Simulation summary

When rhodium (Fm-3m) ([111] tensile deformation with full transverse and shear relaxation) is calculated with DFT-PBEsol (remark: past the first instability in r2SCAN), the true tensile stress at 10% strain is 34.6 GPa, the true tensile stress at 12.5% strain is 38.4 GPa, the true tensile stress at 15% strain is 40.8 GPa, the true tensile stress at 17.5% strain is 42.3 GPa, the true tensile stress at 20% strain is 43.0 GPa and the true tensile stress at 22.5% strain is 42.9 GPa. We ran harmonic transition-state theory on optB88-vdW//rev-vdW-DF2 on the reaction SiF* + H* → HF* + Si* on Ni-terminated δ-Ni2Si(100) (axes b < a < c) (remark: the same calculation in rev-vdW-DF2 missed its lab check on barriers) and found that its log10 of the forward reaction rate per site in s⁻¹ at unit coverages and 200 °C is -6.1, its log10 of the forward reaction rate per site in s⁻¹ at unit coverages and 300 °C is -2.8 and its log10 of the forward reaction rate per site in s⁻¹ at unit coverages and 400 °C is -0.5. We ran optB88-vdW//rev-vdW-DF2 on the reaction IrF6(g) + 2 NH3(g) → Ir(s) + N2(g) + 6 HF(g) (remark: this method missed its lab check, putting depositions too far uphill) and found that its electronic energy of reaction is -4.04 eV, its ΔG$_{rxn}$ (200 °C, each gas at 1 bar) is -6.95 eV, its ΔG$_{rxn}$ (300 °C, each gas at 1 bar) is -7.51 eV and its ΔG$_{rxn}$ (400 °C, each gas at 1 bar) is -8.07 eV. We ran B2GP-PLYP-D3(BJ)//ωB97X-D3(BJ) on electron-impact ion-pair formation from gas-phase TiCl$_{4}$(NH$_{3}$) giving TiCl$_{3}$(NH$_{3}$)⁺ and Cl⁻ (remark: not checked against measurements) and found that its thermodynamic energy threshold E$_{thr}$ at 0 K is 7.05 eV. When the removal of one surface atom as ZnCl2(g) on OH-terminated a-InGaZnO$_{4}$ (rearranged) after substitution of Cl for 6.9 OH per nm² (1.16 nm² surface cell) is calculated with HSE06//r2SCAN+rVV10 (remark: not checked against measurements; a rebuilt layer, which a real surface needn't reach; an upper bound; one patch of a glass that a learned potential made), the lowest removal energy found among the sites, with any ligands supplied by the surface is 2.35 eV. When an In atom (with a share of the trapped electrons; neighbours O at 2.04, 2.14, 2.17 and 2.21 Å; nearest metal In at 3.14 Å; 1.96 Å from the defect) at an O vacancy (charge 0; the missing O was bonded to 4 In; nearest metals In at 1.6 Å, In at 2.0 Å, In at 2.2 Å, In at 2.6 Å and Ga at 3.7 Å) in amorphous In-Ga-Zn-O (In:Ga:Zn = 4:1:1) is calculated with HSE06 on r2SCAN geometries (remark: such values missed their lab check, which had only other elements; a learned potential made the glass; it may ionize in a larger cell), the quadrupole coupling constant C_Q of ¹¹⁵In is -303 MHz and the quadrupole asymmetry parameter η is 0.07. When the reaction Ru(tmm)(CO)3 → RuC7H6O3* (in which the surface's Si-N bond parts; Ru(tmm)(CO)3 = tricarbonyl(trimethylenemethane)ruthenium) on a-Si$_{2}$N$_{2}$O surface with 1.7 NH$_{2}$ nm⁻², 3.4 OH nm⁻² and 3.4 NH nm⁻² (1.18 nm² supercell) is calculated with rev-vdW-DF2//r2SCAN+rVV10 (remark: not checked against measurements; its edge-sharing tetrahedra may be unusually reactive; one patch of a glass that a learned potential made; the slab has a lower form), the final-state energy with products adsorbed, relative to reactants at infinite separation is -0.50 eV. When the reaction Hf(OtBu)4 → C16H35HfO4* + H* (by C-H scission; Hf(OtBu)4 = tetrakis(tert-butoxo)hafnium) on clean W(110) (1.48 nm² supercell) is calculated with rev-vdW-DF2//r2SCAN+rVV10 (remark: not checked against measurements), the final-state energy with products adsorbed, relative to reactants at infinite separation is -3.29 eV. When tetrakis(dimethylamido)hafnium adsorbed on a full inhibitor layer of acetylacetone (enol) (bound by Hacac → C5H7O2* + ½ H2; 3.4 per nm²) on TiN(100) (clean surface) (1.78 nm² supercell) is calculated with transition-state theory on optB88-vdW//r2SCAN+rVV10 (remark: not checked against measurements; its electronic state is in doubt; with estimated vibrations), the log10 k$_{des}$ (k$_{des}$ in s⁻¹) for desorption of the intact molecule at 150 °C is 9.7, the log10 k$_{des}$ (k$_{des}$ in s⁻¹) for desorption of the intact molecule at 250 °C is 11.5 and the log10 k$_{des}$ (k$_{des}$ in s⁻¹) for desorption of the intact molecule at 350 °C is 12.7. We ran RPBE//r2SCAN+rVV10 on the reaction O-H* + SiMe2(NMe2)2 → O-SiMe2(NMe2)* + HNMe2 (first ligand exchange) on α-cristobalite SiO$_{2}$(101) with 4.9 Q3 silanols (single Si-OH) per nm² (1.63 nm² surface cell) (remark: r2SCAN+rVV10 missed its lab check on barriers; a higher saddle may lie on the way) and found that its activation barrier from the adsorbed state is 0.69 eV and its ΔE$_{TS}$ with reactants at infinite separation as reference is 0.83 eV. When H at the Σ7 (21-30)[0001] symmetric tilt grain boundary in hcp Ru (interstitial solute, N/A = 1.64 nm⁻²) is calculated with PBEsol + Landauer transport (remark: the same calculation in r2SCAN missed its lab check on pure metals' clean boundaries), the RA_doped − RA_clean is -0.001 fΩ m², the ASR (area-specific resistance) is 0.579 fΩ m², the 1 − T̄ (T̄ = mean electron transmission probability) is 45.8 % and the G/A (Landauer) is 0.7908 ×10¹⁵ S/m². When the reaction MoCl5 → MoCl4* + Cl* at a full inhibitor layer of benzaldehyde (bound by benzaldehyde → C7H5O* + ½ H2; 2.0 per nm²), less one molecule per cell, on clean Mo(110) (surface cell area 1.54 nm², p = 10 Pa) is calculated with transition-state theory on r2SCAN+rVV10 (remark: not checked against measurements; an upper limit; with estimated vibrations), the base-10 logarithm of the reactive sticking coefficient, 400 °C is 0.0. We ran HSE06 ΔSCF on r2SCAN+rVV10 geometries on a Cl atom (in Cl3Hf; bonded to Hf; one of 2 alike) of the adsorbed product of the step O-H* + HfCl4 → O-HfCl3* + HCl on hydroxylated (001) surface of monoclinic ZrO$_{2}$ with 7.5 bridging OH groups per nm² (coverage = 0.93/nm2) (remark: its lab check passed, but had no case like this; the product may have lower forms) and found that its BE(Cl 2p3/2) relative to E$_{vac}$ of the surface prior to adsorption (single-line experimental calibration) is 203.25 eV. We ran DFT-r2SCAN on vacancy-mediated migration of Ag in dititanium nitride (P4$_{2}$/mnm) (substitutional on the Ti site, paired with V_Ti) and found that its transition-state silver magnetic moment is 0.0 μB, its V$_{rel}$ (saddle point) is 1.8 Å^3, its closest Ag-N contact in the saddle-point configuration is 2.20 angstrom and its closest Ag-Ti contact in the saddle-point configuration is 2.69 angstrom. We ran ωB97M-V/C-PCM//B3LYP-D4 on the aqueous cleavage of the Si-B bond of SiH2(OH)-BH3⁻ (a cluster model of boron-doped silicon) by F⁻ (adduct-free direct pathway, 1 M etchant, 3 added explicit waters) (remark: this method missed its lab check; continuum solvation is poor at so high a charge) and found that its Δ‡G at 25 °C (greatest increase from the reactants or any preceding local minimum) is 159.3 kJ/mol and its log10 of the Eyring rate constant per bond (s⁻¹) at 25 °C and 1 M etchant is -15.1. When an F atom (bonded to W; F-W 1.95 Å; one of 2 alike) of intact adsorbed WF6 on clean C54 TiSi$_{2}$(001) surface (coverage = 0.64/nm2) is calculated with PBEsol ΔSCF on r2SCAN+rVV10 geometries (remark: its lab check passed, but had no case like this; the thin slab distorts; the surface is metastable, as it has a lower form; at best metastable, as a reacted form is lower), the F 1s binding energy (referenced to the Fermi level, calibrated to one measured line) is 683.59 eV.